First-principles data

Crystal, Symmetry, Method, Remark, Highest Γ-point phonon frequency [cm⁻¹]
Ag3F4, I-42d, r2SCAN, without LO-TO splitting, 345
Sr2Ni(BO3)2, C2/m, r2SCAN+U, without LO-TO splitting, 1258
TlCu2O2(SeO4)2, C2/m, r2SCAN, has imaginary modes; without LO-TO splitting, 949
V4O3F9, C2, r2SCAN+U, has imaginary modes; without LO-TO splitting, 860
orthorhombic dysprosium chromite, -, r2SCAN+U, without LO-TO splitting, 708
Cu3VTeS3, R3m, r2SCAN, without LO-TO splitting, 444
KNa2P3O9, P-1, r2SCAN, without LO-TO splitting, 1310
BaGa2Te4, P4/nbm, r2SCAN+rVV10, without LO-TO splitting, 236